{"compound": "slab model of the tetragonal ZrO2 (110) surface (P42/nmc, free-standing, 8 cation layers)", "system": "indices referred to a 3.6 × 3.6 × 5.2 Å cell, in-plane lattice parameters optimized, as-cut areas used, clean surfaces", "method": "r2SCAN+rVV10", "remark": "the same calculation in HSE06 missed its lab check; the k-mesh can miss a band edge", "IP (bulk VBM, average of both sides) [eV]": 8.18}
{"compound": "unsupported 2-cation-layer HfO2 (111) slab cleaved from the cubic Fm-3m phase", "system": "before adsorption", "method": "HSE06 on r2SCAN+rVV10 geometries", "remark": "not checked against measurements; the k-mesh can miss a band edge", "energy from the valence band maximum to the vacuum level (average of both surfaces) [eV]": 7.93, "depth of the conduction band minimum below the vacuum level, averaged over both faces [eV]": 1.73, "computed E_gap (counting any surface states) [eV]": 6.20}